Computed values

Ag3CuCl4 [I-42m] by RS-DDH → computed widest gap near the Fermi level 2.333 eV, computed gap between filled and empty levels 2.333 eV
Tl2PbHfS4 [C2/c] by PBEsol → computed widest gap near the Fermi level 0.649 eV, computed gap between filled and empty levels 0.649 eV